* amorphous In-Ga-Zn oxide (In:Ga:Zn = 1:2:1), Ga atom (bonded to 4 O at 1.81 to 1.88 Å) (the 2nd highest in coupling of 3 such), defect-free, quenched sample 6: r2SCAN (remark: such values missed their lab check; a learned potential made the glass) ⁷¹Ga quadrupolar coupling constant C_Q 12.1 MHz, quadrupolar asymmetry parameter η_Q 0.73
* gas-phase abstraction Ir(acac)3 + CH3 → Ir(CH3C(O)CHC(CH2)O)(acac)2 + CH4, acac: acetylacetonate: ωB97X-D3(BJ) change in entropy from reactants to products at 298 K and 1 bar 1.6 J/(mol K), zero-point energy correction to the reaction enthalpy 4.9 kJ/mol
* CH₃OH adsorbed on Ru(0001) already carrying 5.9 Cl adatoms per square nanometre, 1.02 nm² cell: rev-vdW-DF2 (remark: this method missed its lab check on clean surfaces) chemisorption or physisorption energy (negative if bound) -0.90 eV, adsorption energy difference from the bare surface (positive if weaker) -0.14 eV
* Ta(OH)₂F₃ + H₂O → Ta(OH)₃F₂ + HF (gas-phase protonolysis): ωB97X-D3(BJ) activation entropy at 298 K and 1 bar relative to the separated reactants on the singlet surface -137.5 J/(mol K), ZPVE term in the enthalpy barrier for the singlet channel with respect to infinitely separated reactants 3.6 kJ/mol
* H₃O⁺-promoted hydrolysis of the Si–O bond in the Al silicate model cluster SiF₃-OAl(OH)₂(H₂O) in water, 3 further explicit waters, etchant at 1 mol/L, associative path: ωB97M-V/C-PCM//B3LYP-D4 (remark: this method missed its lab check; includes the metal's uptake of water; the metal may hold too few waters; forms with a further bridge, which can be much lower, were left out) Gibbs free energy of the product complex relative to the separated reactants at 25 °C -1.1 kJ/mol
* a-HfO₂/1L-WSe₂ heterostructure, O atom (bonded to 4 Hf at 2.10 to 2.40 Å; 2.5 Å from the defect's centre; 3.1 Å into the amorphous HfO2 from the interface) at an O vacancy (charge 0; 4.2 Å into the amorphous HfO2 from the interface) in a stack: r2SCAN ΔSCF on HSE06+D3(BJ) geometries (remark: atoms' shifts narrowly missed their lab check; one small model of the interface) O 1s binding energy shift relative to the average inside the defect-free amorphous HfO₂ -0.40 eV
* m-hafnium oxide, strontium–aluminum defect pair (Sr_Hf–Al_Hf), charge -3, atom: Sr with 7 O at 2.29 to 2.56 Å, part of the defect: HSE06 ΔSCF on r2SCAN geometries (remark: such values missed their lab check, which had only other elements) ΔE_B(Sr 3d) relative to Sr_Hf (q = -2) 0.16 eV
* wurtzite GaN (space group P63mc), B on Ga's site next to a vacancy of N, charge +3, Cs symmetry, local vibrational mode: the highest of 9: r2SCAN KE(defect B)/KE(mode) 0.67, mode kinetic energy fraction on N at 1.52 Å from the defect B atom (higher value of 2 such neighbors) 0.14, fraction of the mode's kinetic energy on an N atom 1.52 Å from the defect's B (smaller fraction of 2 such atoms) 0.12, inclination to the c axis of the motion of the boron atom in the defect 88 °
* reaction Pt(CH3)2(CO)2(g) + 3/2 N2H4(g) → Pt(s) + 2 CO(g) + 2 H2(g) + 3/2 N2(g) + 2 CH4(g): CCSD(T) with measured sublimation enthalpies reaction enthalpy ΔH at T = 298 K -2.92 eV
* clean RuO₂(110) surface, ordered monolayer of the thiol C4H10S (R-SH → RS* + H*, R = butyl, H* on a surface anion), 5.1 molecules per nm², 2 per cell: BEEF-vdW on rev-vdW-DF2 geometries (remark: not checked against measurements; r2SCAN+rVV10's magnetism here may be an artefact) substrate work function before coating 5.78 eV
* α-cristobalite SiO₂(101) with a single-silanol density of 4.9 nm⁻², band of the bend of OH bonded to C and Hf (mixed with the wag of CH2 bonded to C and O; twist of CH2 bonded to C and O; the higher in wavenumber of 2 such; one mode per cell) at the reacting site after the step O-HfCl3* + glycol → O-HfCl2(OCH2CH2OH)* + HCl (earlier: HfCl4 binds at O-H and loses Cl as HCl), 1.6 nm² cell: rev-vdW-DF2 (remark: such values missed their lab check in r2SCAN+rVV10; the product may have lower forms) band position (harmonic approximation) 1156 cm^-1
* cubic BN (F-43m) with C on 3.12% of the N sites (2.7×10²¹ cm⁻³), periodic array of neutral dopants, at the undoped r2SCAN lattice, site symmetry -43m, no spin-orbit coupling: LAK on r2SCAN geometries (remark: not checked against measurements; another form is close in energy, and other methods may prefer it) penetration of the Fermi level into the valence band of the impurity-free host with as many holes in a uniform negative background 0.326 eV